First-principles data

| crystal | symmetry | theory | specific surface energy [J/m²] |
|---|---|---|---|
| Sc$_2$B$_3$C(012) slab | Pmma | r2SCAN meta-GGA | 2.36 |